Computed values

Q: What does r²SCAN+rVV10 give for NiSe6Zr2 [C2/m]?
A: The Ni–Se nearest-neighbor distance is 2.29 Å and the Zr–Se nearest-neighbor distance is 2.70 Å.